Formula; Space group; Method; E_form [eV atom⁻¹]
tetragonal Fe6Ga2C; P4/mmm, No. 123; DFT-PBEsol; -0.14
AgBO2; C2/c; rev-vdW-DF2; -1.59